DFT results

| compound | space group | method | remark | B/G ratio | speed of longitudinal sound waves [km s⁻¹] | vt [km s⁻¹] | Debye velocity [km s⁻¹] | Debye temperature θD [K] | lower limit of lattice thermal conductivity [W m-1 K-1] |
|---|---|---|---|---|---|---|---|---|---|
| LaRhIn4 | No. 63 | r2SCAN | metallic, and in good metals electrons carry most of the heat | 2.24 | 3.84 | 2.03 | 2.27 | 235 | 0.53 |
| MgSO4·5H2O | P-1 | r²SCAN+rVV10 | - | 1.70 | 4.98 | 2.86 | 3.17 | 467 | 1.5 |